Calculated properties

compound & symmetry & theory & result \\
\hline
MgAg$_{6}$In & No. 38 & r²SCAN & ħω_p (intraband, unscreened) 7.34 eV; smallest principal Drude plasma energy ħω_p 6.65 eV; lowest plasmon excitation energy 7.68 eV; Q$_{LSP}$ (−ε′/ε″) at 633 nm 2.8; solar absorptance at zero transmittance 15 %; visible transmittance T$_{vis}$ at a film thickness of 10 nm 39 % \\
Y2PdAu3Ga4 & P-4m2 & r²SCAN & ħω_p (intraband, unscreened) 5.24 eV; smallest principal Drude plasma energy ħω_p 4.53 eV; lowest plasmon excitation energy 13.32 eV; Q$_{LSP}$ (−ε′/ε″) at 633 nm 0.43; solar absorptance at zero transmittance 36 %; visible transmittance T$_{vis}$ at a film thickness of 10 nm 34 % \\
Ca$_{3}$In$_{2}$Ge$_{4}$ & No. 12 & r²SCAN & ħω_p (intraband, unscreened) 1.60 eV; smallest principal Drude plasma energy ħω_p 0.70 eV; lowest plasmon excitation energy 13.21 eV; solar absorptance at zero transmittance 48 %; visible transmittance T$_{vis}$ at a film thickness of 10 nm 20 %; spectral width of the hyperbolic regime 0.00 eV \\
SrCa$_{4}$Sn$_{15}$ & No. 123 & r²SCAN & ħω_p (intraband, unscreened) 4.80 eV; smallest principal Drude plasma energy ħω_p 4.73 eV; lowest plasmon excitation energy 13.19 eV; Q$_{LSP}$ (−ε′/ε″) at 633 nm 1.6; solar absorptance at zero transmittance 17 %; visible transmittance T$_{vis}$ at a film thickness of 10 nm 18 % \\
CaRh$_{2}$Ga$_{3}$ & No. 191 & r²SCAN & ħω_p (intraband, unscreened) 3.86 eV; smallest principal Drude plasma energy ħω_p 2.40 eV; lowest plasmon excitation energy 14.55 eV; Q$_{LSP}$ (−ε′/ε″) at 633 nm 0.55; solar absorptance at zero transmittance 38 %; visible transmittance T$_{vis}$ at a film thickness of 10 nm 38 % \\
CaHf$_{3}$Zr$_{2}$N$_{6}$ & No. 12 & r²SCAN & ħω_p (intraband, unscreened) 4.03 eV; smallest principal Drude plasma energy ħω_p 3.21 eV; lowest plasmon excitation energy 2.70 eV; transparency window width above the plasmon energy 0.00 eV; Q$_{LSP}$ (−ε′/ε″) at 633 nm 1.9; solar absorptance at zero transmittance 32 % \\
Zr4GaSb & P4/mcc & r²SCAN & ħω_p (intraband, unscreened) 3.01 eV; smallest principal Drude plasma energy ħω_p 2.43 eV; lowest plasmon excitation energy 16.56 eV; solar absorptance at zero transmittance 45 %; visible transmittance T$_{vis}$ at a film thickness of 10 nm 24 %; spectral width of the hyperbolic regime 0.00 eV \\
La$_{4}$GeSe$_{3}$ & No. 139 & r2SCAN+rVV10 & ħω_p (intraband, unscreened) 3.80 eV; smallest principal Drude plasma energy ħω_p 3.54 eV; lowest plasmon excitation energy 11.84 eV; solar absorptance at zero transmittance 61 %; visible transmittance T$_{vis}$ at a film thickness of 10 nm 54 %; spectral width of the hyperbolic regime 0.00 eV \\
Ca4PdCu & C2/c & r²SCAN & ħω_p (intraband, unscreened) 3.05 eV; smallest principal Drude plasma energy ħω_p 2.64 eV; lowest plasmon excitation energy 9.69 eV; Q$_{LSP}$ (−ε′/ε″) at 633 nm 1.5; solar absorptance at zero transmittance 31 %; visible transmittance T$_{vis}$ at a film thickness of 10 nm 55 % \\
Ca2Ni4Ge3P & P-4m2 & r²SCAN & ħω_p (intraband, unscreened) 4.57 eV; smallest principal Drude plasma energy ħω_p 2.35 eV; lowest plasmon excitation energy 16.24 eV; Q$_{LSP}$ (−ε′/ε″) at 633 nm 0.59; solar absorptance at zero transmittance 38 %; visible transmittance T$_{vis}$ at a film thickness of 10 nm 41 % \\
Hf$_{2}$TaIn & No. 123 & r²SCAN & ħω_p (intraband, unscreened) 4.40 eV; smallest principal Drude plasma energy ħω_p 3.18 eV; lowest plasmon excitation energy 17.38 eV; solar absorptance at zero transmittance 48 %; visible transmittance T$_{vis}$ at a film thickness of 10 nm 27 %; spectral width of the hyperbolic regime 0.00 eV \\
Sr2MgZn2 & C2/c & r²SCAN & ħω_p (intraband, unscreened) 3.10 eV; smallest principal Drude plasma energy ħω_p 2.68 eV; lowest plasmon excitation energy 10.03 eV; Q$_{LSP}$ (−ε′/ε″) at 633 nm 1.6; solar absorptance at zero transmittance 26 %; visible transmittance T$_{vis}$ at a film thickness of 10 nm 48 % \\